At the HSE06 level, monoclinic Al1 In2 (#12) shows a formation energy per atom of 0.1 eV/atom.

According to rev-vdW-DF2, cubic C1 Mg2 Rh6 (#225) has a formation energy per atom of -0.2 eV/atom.

According to MACE-MPA-0 (machine-learned potential), cubic Ba2 O6 Pb1 Ti1 (#225) has a formation energy per atom of -2.5 eV/atom.

According to HSE06, tetragonal Cd2 Cu1 Ga1 Se4 (#82) has a formation energy per atom of -0.7 eV/atom.

According to HSE06, rhombohedral B1 Br2 Mg1 Na1 O3 Zn1 (#146) has a formation energy per atom of -2.1 eV/atom.

According to optB86b-vdW, tetragonal Al2 N5 Sc2 Y1 (#139) (remark: doubtful: it includes the strain energy of another functional's geometry) has a formation energy per atom of -1.6 eV/atom.

At the LDA level, monoclinic O9 Pb1 Si4 (#5) (remark: doubtful: it includes the strain energy of another functional's geometry) shows a formation energy per atom of -2.9 eV/atom.

At the MACE-MPA-0 (machine-learned potential) level, monoclinic Ga1 Sb1 Te3 (#11) shows a formation energy per atom of -0.2 eV/atom.

According to r²SCAN-L, cubic Mg1 Sc1 Zn2 (#225) has a formation energy per atom of -0.3 eV/atom.

According to HSE06, orthorhombic As3 Ga3 N1 Sb1 (#25) has a formation energy per atom of 0.1 eV/atom.

According to MACE-MPA-0 (machine-learned potential), Ta4InC2P (P-6m2) has a formation energy per atom of -0.6 eV/atom.

At the r²SCAN level, half-Heusler MgCuSb shows a formation energy per atom of -0.3 eV/atom.